monoclinic PbGeSi₆C₆Sn₂ [Pm]
functional: PBE
mean distance from Ge to its 3 nearest neighbours: 2.547 Å
mean distance from Pb to its 3 nearest neighbours: 2.898 Å

monoclinic SnGeC₂ [P2₁/m]
functional: PBE
mean distance from Ge to its 3 nearest neighbours: 2.047 Å
mean distance from Sn to its 3 nearest neighbours: 2.210 Å